Calculations on Sc2TeSe [R-3m] (on the lattice of Bi2TeSe) with optB88-vdW yield an electronic DOS in a window of about ±0.2 eV centered on the Fermi energy of 1.170 states/eV per atom.